tetragonal HfLa4As5 (I4) | DFT-PBEsol | average volume per atom 26 Å3/atom